First-principles data

tetragonal YSc2Pt9 in P4/mmm, no. 123 | DFT-r2SCAN | imaginary part of the dielectric constant due to interband transitions at 0.5 eV 18 | imaginary part of the dielectric constant due to interband transitions at 0.75 eV 19 | imaginary part of the dielectric constant due to interband transitions at 1 eV 26 | imaginary part of the dielectric constant due to interband transitions at 1.25 eV 20 | imaginary part of the dielectric constant due to interband transitions at 1.5 eV 16 | imaginary part of the dielectric constant due to interband transitions at 2 eV 28
Sr3Pt4Ga4 in I-43m | DFT-r2SCAN | imaginary part of the dielectric constant due to interband transitions at 0.5 eV 66 | imaginary part of the dielectric constant due to interband transitions at 0.75 eV 61 | imaginary part of the dielectric constant due to interband transitions at 1 eV 45 | imaginary part of the dielectric constant due to interband transitions at 1.25 eV 32 | imaginary part of the dielectric constant due to interband transitions at 1.5 eV 19 | imaginary part of the dielectric constant due to interband transitions at 2 eV 10
trigonal Eu3O(OH)4 in P-3m1, no. 164 | r²SCAN+rVV10 | imaginary part of the dielectric constant due to interband transitions at 0.5 eV 7.5 | imaginary part of the dielectric constant due to interband transitions at 0.75 eV 4.3 | imaginary part of the dielectric constant due to interband transitions at 1 eV 4.1 | imaginary part of the dielectric constant due to interband transitions at 1.25 eV 4.1 | imaginary part of the dielectric constant due to interband transitions at 1.5 eV 2.7 | imaginary part of the dielectric constant due to interband transitions at 2 eV 1.9
monoclinic Hf3TiN in C2/m, no. 12 | DFT-r2SCAN | imaginary part of the dielectric constant due to interband transitions at 0.5 eV 41 | imaginary part of the dielectric constant due to interband transitions at 0.75 eV 29 | imaginary part of the dielectric constant due to interband transitions at 1 eV 31 | imaginary part of the dielectric constant due to interband transitions at 1.25 eV 26 | imaginary part of the dielectric constant due to interband transitions at 1.5 eV 18 | imaginary part of the dielectric constant due to interband transitions at 2 eV 20
DyPtGa in Pnma | DFT-r2SCAN | imaginary part of the dielectric constant due to interband transitions at 3 eV 11 | imaginary part of the dielectric constant due to interband transitions at 5 eV 7.7
orthorhombic Mg2Au4Al3 in Cmce, no. 64 | DFT-r2SCAN | imaginary part of the dielectric constant due to interband transitions at 0.5 eV 122 | imaginary part of the dielectric constant due to interband transitions at 0.75 eV 73 | imaginary part of the dielectric constant due to interband transitions at 1 eV 43 | imaginary part of the dielectric constant due to interband transitions at 1.25 eV 29 | imaginary part of the dielectric constant due to interband transitions at 1.5 eV 20 | imaginary part of the dielectric constant due to interband transitions at 2 eV 14
orthorhombic Y5Sn2Si2 in Cmce, no. 64 | DFT-r2SCAN | imaginary part of the dielectric constant due to interband transitions at 0.5 eV 29 | imaginary part of the dielectric constant due to interband transitions at 0.75 eV 31 | imaginary part of the dielectric constant due to interband transitions at 1 eV 28 | imaginary part of the dielectric constant due to interband transitions at 1.25 eV 21 | imaginary part of the dielectric constant due to interband transitions at 1.5 eV 18 | imaginary part of the dielectric constant due to interband transitions at 2 eV 13
tetragonal Sr2MgZn3In4 in P-4m2, no. 115 | DFT-r2SCAN | imaginary part of the dielectric constant due to interband transitions at 0.5 eV 37 | imaginary part of the dielectric constant due to interband transitions at 0.75 eV 20 | imaginary part of the dielectric constant due to interband transitions at 1 eV 14 | imaginary part of the dielectric constant due to interband transitions at 1.25 eV 14 | imaginary part of the dielectric constant due to interband transitions at 1.5 eV 19 | imaginary part of the dielectric constant due to interband transitions at 2 eV 21